First-principles data

O interstitial near the amorphous Al2O3/amorphous InGa3Zn2O8 interface, 2.9 Å deep in the amorphous Al2O3 measured from interface #2, number of Al bonds 4 for charge +2 e and 3 for charge -2 e; HSE06 (remark: one site in one model; a metastable level; the defect moves or rebonds away from this site; its depth differs with its charge; this method missed its lab check); transition level above valence band of amorphous InGa3Zn2O8 (0/-1): 2.09 eV; transition level below conduction band of amorphous InGa3Zn2O8 (0/-1): 0.77 eV
interstitial O near the interface of amorphous HfO2 on amorphous InGa3Zn2O8, 0.2 Å into the amorphous InGa3Zn2O8 from interface 1, bonded to 1 Hf + 1 O + 1 Zn at charge 0, bonded to 1 Hf + 1 In + 1 Zn at charge -2; r²SCAN (remark: one site in one model; the glass itself may hold the carrier; includes a wider rearrangement of the stack; the defect moves or rebonds away from this site; not converged with the cell's size; its depth differs with its charge; the same calculation in HSE06 missed its lab check); transition level above valence band of amorphous InGa3Zn2O8 (0/-2): 1.01 eV